Compound, Space group, Theory, Remark, ΔH_mix relative to SrGa4 (I4/mmm) and SrMg4 (I4/mmm) [meV/atom]
Sr2Mg5Ga3, Amm2, r2SCAN+D3(BJ), doubtful: it includes the strain energy of another functional's geometry, -121.0